Simulation summary

| compound | space group | case | method | result | observed |
|---|---|---|---|---|---|
| MgGe4Te5 | R-3m | - | r²SCAN+rVV10 | volumetric mass density 6.02 g cm⁻³; energy relative to the most stable decomposition products 62 meV/atom; cohesive energy per atom 3.26 eV per atom | - |
| Mg8Ru5Os3B32 | Pm, monoclinic | - | r²SCAN+rVV10 | volumetric mass density 5.98 g cm⁻³; energy relative to the most stable decomposition products 49 meV/atom; cohesive energy per atom 5.93 eV per atom; density of states at the Fermi energy 0.28 per eV per atom | - |
| TlBaYSi3O9 | P-1 | - | r2SCAN | volumetric mass density 5.07 g cm⁻³; energy relative to the most stable decomposition products 2 meV/atom; cohesive energy per atom 6.26 eV per atom | - |
| LiGaTe2 | P3m1, trigonal | - | r²SCAN+rVV10 | volumetric mass density 4.79 g cm⁻³; energy relative to the most stable decomposition products 129 meV/atom; cohesive energy per atom 3.00 eV per atom | - |
| LiThSb2 | Pbcm | - | optB86b-vdW | volumetric mass density 7.82 g cm⁻³; energy relative to the most stable decomposition products 45 meV/atom; density of states at the Fermi energy 0.29 per eV per atom | - |
| RuIr3GaGe3 | R3 | - | r²SCAN+rVV10 | volumetric mass density 13.74 g cm⁻³; energy relative to the most stable decomposition products 117 meV/atom; cohesive energy per atom 5.83 eV per atom; density of states at the Fermi energy 0.50 per eV per atom | - |
| K2Cu3(SeO3)4 | P-1, triclinic | - | r²SCAN+U | volumetric mass density 3.74 g cm⁻³; energy relative to the most stable decomposition products 21 meV/atom | - |
| LiNi6O7 | R-3 | - | r2SCAN | volumetric mass density 6.34 g cm⁻³; energy relative to the most stable decomposition products 19 meV/atom; cohesive energy per atom 4.79 eV per atom; density of states at the Fermi energy 0.61 per eV per atom | - |
| YOF | C2/c, monoclinic | - | r2SCAN | volumetric mass density 5.09 g cm⁻³; energy relative to the most stable decomposition products 35 meV/atom; cohesive energy per atom 6.77 eV per atom | YOF (rhombohedral, R-3m): density = 5.23 g/cm³ (powder, X-ray density, X-ray diffraction) |
| Bi2OF4 | P21/m, monoclinic | - | r²SCAN+rVV10 | volumetric mass density 8.36 g cm⁻³; energy relative to the most stable decomposition products 102 meV/atom; cohesive energy per atom 3.94 eV per atom | - |
| Na4Bi2O | P2/m, monoclinic | - | optB88-vdW | volumetric mass density 5.40 g cm⁻³; energy relative to the most stable decomposition products 35 meV/atom; density of states at the Fermi energy 0.24 per eV per atom | - |
| Zn5Ga20O2N22 | Imm2, orthorhombic | - | r2SCAN | volumetric mass density 5.57 g cm⁻³; energy relative to the most stable decomposition products 59 meV/atom; cohesive energy per atom 4.19 eV per atom | - |
| Co3Mn7O11 | P21 | - | r²SCAN+U | volumetric mass density 4.80 g cm⁻³; energy relative to the most stable decomposition products 101 meV/atom | - |
| CsNi2CoO6 | P-31m, trigonal | - | r²SCAN+U+rVV10 | volumetric mass density 4.79 g cm⁻³; energy relative to the most stable decomposition products -22 meV/atom | - |
| MgCo6Si6 | P6/mmm, hexagonal | - | r2SCAN | volumetric mass density 6.01 g cm⁻³; energy relative to the most stable decomposition products 108 meV/atom; cohesive energy per atom 4.80 eV per atom; density of states at the Fermi energy 0.32 per eV per atom | - |
| K2NaP | R3m | - | r2SCAN | volumetric mass density 1.81 g cm⁻³; energy relative to the most stable decomposition products 49 meV/atom; cohesive energy per atom 1.90 eV per atom | - |
| Al4Si | I4/mmm, tetragonal | - | vdW-DF-cx | volumetric mass density 2.84 g cm⁻³; density of states at the Fermi energy 0.379 per eV per atom | - |
| Li2In3Ge3 | P-3m1, trigonal | - | PBEsol | volumetric mass density 5.26 g cm⁻³; energy relative to the most stable decomposition products 47 meV/atom; density of states at the Fermi energy 0.26 per eV per atom | - |
| BaMn2OTe2 | Imm2, orthorhombic | - | r²SCAN+rVV10 | volumetric mass density 5.21 g cm⁻³; energy relative to the most stable decomposition products 18 meV/atom; cohesive energy per atom 4.38 eV per atom | - |
| chalcopyrite CuBSe2 | - | - | r²SCAN+rVV10 | volumetric mass density 5.76 g cm⁻³; energy relative to the most stable decomposition products 33 meV/atom; cohesive energy per atom 4.14 eV per atom | - |
| InGaS2 | P2/m | - | r²SCAN+rVV10 | volumetric mass density 4.53 g cm⁻³; energy relative to the most stable decomposition products 57 meV/atom; cohesive energy per atom 3.64 eV per atom | - |
| PbNb2O6 | R3m | no spin | r²SCAN+rVV10 | volumetric mass density 6.44 g cm⁻³; cohesive energy per atom 6.30 eV per atom | PbNb2O6 (changbaiite, R3m): density = 6.48 g/cm³ |
| Zn(NO3)2 | R-3, rhombohedral | - | r²SCAN+rVV10 | volumetric mass density 3.28 g cm⁻³; energy relative to the most stable decomposition products 13 meV/atom; cohesive energy per atom 3.78 eV per atom | - |
| LaAl2N3 | Cmc21, orthorhombic | - | r2SCAN | volumetric mass density 4.93 g cm⁻³; energy relative to the most stable decomposition products 44 meV/atom; cohesive energy per atom 5.81 eV per atom | - |